{"compound": "NaLa3GeS7", "space_group": "P63", "method": "r2SCAN shifted to the HSE06 gap", "refractive index extrapolated to infinite wavelength": 2.47, "high-frequency relative permittivity": 6.09, "refractive index n (λ = 589 nm)": 2.61, "long-wavelength birefringence": 0.016, "589 nm birefringence": 0.019, "νd": 13}
{"compound": "Sc4SbSe2", "space_group": "Cmcm", "method": "r²SCAN", "Sc-3d N(EF) per eV per Sc atom": 0.94, "Sb-5s N(EF) per eV per Sb atom": 0.006, "Sb-5p N(EF) per eV per Sb atom": 0.054, "Se-4p N(EF) per eV per Se atom": 0.043}
{"compound": "C26H38Cl2N2O4Ru2", "space_group": "P-1", "method": "r2SCAN+rVV10", "Vzz at the N nucleus [×10²¹ V/m²]": 8.58, "EFG asymmetry parameter η at the N site": 0.67, "absolute value of the nuclear quadrupole coupling constant of nitrogen [MHz]": 4.24, "highest N NQR frequency [MHz]": 3.89, "Vzz at the Ru nucleus [×10²¹ V/m²]": 7.23, "EFG asymmetry parameter η at the Ru site": 0.71}
{"compound": "praseodymium ruthenium germanide (PrRuGe)", "space_group": "P4/nmm", "method": "r²SCAN", "dip position in the reflection spectrum [nm]": 420, "reflectance at the local minimum of the reflection spectrum [%]": 41}